Simulation summary

When orthorhombic ordered Ta<sub>0.5</sub>Nb<sub>0.5</sub>N in Imm2 is calculated with PBEsol (remark: without LO-TO splitting), the top optical phonon is 595 cm-1.
When orthorhombic Sc<sub>3</sub>CoAg<sub>2</sub> in Cmmm is calculated with LDA (remark: without LO-TO splitting), the top optical phonon is 265 cm-1.
When tetragonal Hf<sub>5</sub>Mn<sub>4</sub>Fe in P4/mmm is calculated with LDA (remark: doubtful; without LO-TO splitting), the top optical phonon is 243 cm-1.
When rhombohedral Co<sub>2</sub>Pd<sub>3</sub>Ni<sub>2</sub> in R3m is calculated with EAM (force field) (remark: without LO-TO splitting), the top optical phonon is 289 cm-1.
When tetragonal Ir<sub>4</sub>HgGa<sub>3</sub> in P4/mmm is calculated with PET-MAD-S 1.6 (machine-learned potential) (remark: without LO-TO splitting), the top optical phonon is 233 cm-1.
We ran PBEsol on cubic TiOsFeAl in F-43m (remark: without LO-TO splitting) and found that its top optical phonon is 346 cm-1.
When triclinic C<sub>8</sub>H<sub>6</sub>BrN<sub>3</sub>O<sub>2</sub> in P-1 (under 4 GPa) is calculated with r2SCAN+D3(BJ) (remark: without LO-TO splitting), the top optical phonon is 3215 cm-1.
When WRe4Al in F-43m is calculated with HSE06 (remark: without LO-TO splitting), the top optical phonon is 300 cm-1.